First-principles data

| Formula | Space group | System | Functional | Calculated band gap [eV] |
|---|---|---|---|---|
| YSc3O8 (yttrium scandium oxide) | Cm, No. 8 | +1.6% biaxial strain in the (010) plane | r2SCAN+D3(BJ)-ATM | 3.85 |